HSE06 run on HfZrO4 [Pc], C on O's site next to C on O's site, polar orthorhombic phase, Hf and Zr in alternate (001) planes, charge +1, spin 1/2, on the O site with 2 Hf and 2 Zr at a mean 2.19 Å and the O site with 2 Hf and 2 Zr at a mean 2.19 Å, about C1 symmetry, nucleus: Zr with 6 O at 1.97 to 2.43 Å and 2 C at 2.28 to 2.32 Å, 2.28 Å from the atom with the most spin (remark: hardly checked against measurements for such a metal; this charge is never the stable one; much of the isotropic part may be the PAW potential's error; the isotropic part is numerically unsure by about 3 MHz; the orbital term is left out, and may be large; the isotropic part lacks core polarization) finished: isotropic ⁹¹Zr hyperfine coupling a = 27.3 MHz